crystal & symmetry & case & method & remark & result \\
\hline
SrBa & - & thin film exposing the (10-10) face, approximately 11 Å thick, with Ca on the outermost Ba sites & HSEsol & - & computed band-gap energy 0.00 eV \\
monoclinic Cu2SiS3 & Cc & vanadium atom occupying a silicon lattice site, 1 in every 6 substituted & DFT-r2SCAN & - & ΔE_sub -0.91 eV \\
trigonal Al6Ga2N7P & P3m1 & - & DFT-PBEsol & - & formation energy per atom -1.07 eV atom⁻¹ \\
monoclinic Bi2RuNaO6 & P2_1/c & (001) facet, 16.0 Å thick & DFT-PBEsol & not the ground state & work function 4.11 eV \\
monoclinic Cd3PbS4 & Pm & arsenic atom occupying a sulfur lattice site (next to 3 Cd), 1 in every 16 substituted & DFT-r2SCAN & - & total magnetic moment per cell 1 μB; largest atomic spin magnetic moment 0.270 μB \\
tetragonal WGe2 & I4/mmm & indium atom occupying a germanium lattice site, 1 in every 18 substituted & DFT-r2SCAN & - & mean density of states in a window of roughly ±0.4 eV centred on EF 0.251 states/eV per atom \\
orthorhombic MoWGe4 & Cmmm & (010) facet, 8.2 Å thick & DFT-PBEsol & - & mean density of states in a window of roughly ±0.2 eV centred on EF 0.752 states/eV per atom \\
CaNbPd6 & P4/mmm & Mg substituting for Ca, 1 in 4 & DFT-r2SCAN & - & ΔE_sub 0.16 eV \\